Computed values

compound; system; functional; remark; mean differential reaction energy over the range from zero to this coverage [eV]
Si(100) slab with Br surface coverage of 13.5 atoms per square nanometre, built from the bare p(2×2) surface with buckled dimers; reaction Br(g) → Br(surface), 1.18 nm² surface cell; rev-vdW-DF2//r2SCAN+rVV10; "r2SCAN+rVV10 missed its lab check on metals; a rebuilt layer, which a real surface needn't reach"; -2.83